First-principles data

When the interface between TiN (001) and LaOCl (001) (matlockite type) is calculated with r²SCAN+rVV10 with HSE06 band edges, the n-SBH is 0.56 eV.
When the VSn2/SiGe (001) metal-semiconductor junction is calculated with r²SCAN with HSE06 band edges (remark: this method failed its lab check), the n-SBH is 0.83 eV and the p-SBH is 0.20 eV.
We ran r²SCAN+rVV10 with HSE06 band edges on Cu(001) on SiC(10−10) (4H structure) and found that its n-SBH is 1.76 eV. Measurements on Cu on SiC find a Schottky barrier for electrons of 1.3 eV (300 K, n-type; average where reported values spread).
We ran r²SCAN+rVV10 with HSE06 band edges on the interface between TiN (001) and HfO2 (−111) (baddeleyite structure) and found that its n-SBH is 1.41 eV. Experiment gives TiN on HfO2 a Schottky barrier for electrons of 2.6 eV (polycrystalline ALD film).
We ran r²SCAN with HSE06 band edges on the BaGe6/Si (001) metal-semiconductor junction and found that its n-SBH is 0.59 eV and its p-SBH is 0.53 eV.
When the interface between Zn (0001) and TiO2 (101) (anatase structure) is calculated with r²SCAN+rVV10 with HSE06 band edges, the n-SBH is 0.12 eV.
We ran r²SCAN with HSE06 band edges on the HfMo2/AlN (000-1) metal-semiconductor junction (remark: this method failed its lab check) and found that its n-SBH is 1.32 eV and its p-SBH is 4.29 eV.
When hexagonal WS2 (0001) covered by orthorhombic TaNi3 (001) is calculated with r²SCAN+rVV10 with HSE06 band edges (remark: this method failed a lab check: a barrier's change between two metals on one substrate), the n-SBH is 0.70 eV and the p-SBH is 0.80 eV.